DFT results

Calculations on SrRhGeN (P4/nmm) with r2SCAN meta-GGA yield an interband ε2 (0.5 eV) of 48, an interband ε2 (0.75 eV) of 26, an interband ε2 (1 eV) of 7.5, an interband ε2 (1.25 eV) of 4.7, an interband ε2 (1.5 eV) of 8.4 and an interband ε2 (2 eV) of 12.

Calculations on Ba2Hg3Pd7O14 (C2/m) with r2SCAN meta-GGA yield an interband ε2 (0.5 eV) of 0.99, an interband ε2 (0.75 eV) of 0.99, an interband ε2 (1 eV) of 1.6, an interband ε2 (1.25 eV) of 3.6, an interband ε2 (1.5 eV) of 4.6 and an interband ε2 (2 eV) of 8.1.

Calculations on Hf2TiAg (P4/mmm) with r2SCAN meta-GGA yield an interband ε2 (3 eV) of 12 and an interband ε2 (5 eV) of 7.0.

Calculations on Rh3PdPt4 (I4/mmm) with r2SCAN meta-GGA yield an interband ε2 (0.5 eV) of 194, an interband ε2 (0.75 eV) of 88, an interband ε2 (1 eV) of 59, an interband ε2 (1.25 eV) of 44, an interband ε2 (1.5 eV) of 36 and an interband ε2 (2 eV) of 25.

With r2SCAN meta-GGA, we obtain for V5As (Cmmm) an interband ε2 (0.5 eV) of 73, an interband ε2 (0.75 eV) of 54, an interband ε2 (1 eV) of 50, an interband ε2 (1.25 eV) of 47, an interband ε2 (1.5 eV) of 38 and an interband ε2 (2 eV) of 22.

With r2SCAN meta-GGA, we obtain for Ca2Pd6As3 (P-62m) an interband ε2 (3 eV) of 11 and an interband ε2 (5 eV) of 5.1.

Calculations on Y3Au2Zn2Si4 (Immm) with r2SCAN meta-GGA yield an interband ε2 (3 eV) of 15 and an interband ε2 (5 eV) of 10.

With r2SCAN meta-GGA, we obtain for V3AlB4 (Pmmm) an interband ε2 (0.5 eV) of 35, an interband ε2 (0.75 eV) of 32, an interband ε2 (1 eV) of 30, an interband ε2 (1.25 eV) of 24, an interband ε2 (1.5 eV) of 21 and an interband ε2 (2 eV) of 21.